First-principles data

Compound	Symmetry	System	Functional	Remark	Surface energy γ [J m-2]
rutile germanium dioxide	P42/mnm	(100) surface plane, slab thickness = 6.7 Å	DFT-PBE	-	0.78
NiCu2	Fm-3m	(111) surface, 15.9 Å film	MEAM (force field)	-	0.94
Pb3SeTe2	P-3m1	(11-20) surface, 4.6 Å film	DFT-PBE	-	0.17
BeCdSSe	R3m	(11-20) surface, 7.7 Å film	DFT-PBE	doubtful: it includes the strain energy of another functional's geometry	0.26
Cs2Au2Br3Cl3	Fmm2	(110) surface plane, slab thickness = 16.1 Å	PET-OMAD-S (machine-learned potential)	-	0.08
CsCl-type cesium hydride	-	(110) surface plane, slab thickness = 21.8 Å	DFT-PBE	-	0.15
In3AlGa2P3As3	Cm	(010) surface plane, slab thickness = 6.1 Å	PBEsol+D3	doubtful: it includes the strain energy of another functional's geometry	0.83
Si2COS	Cc	(010) surface, 9.3 Å film	DFT-PBE	doubtful: it includes the strain energy of another functional's geometry	1.07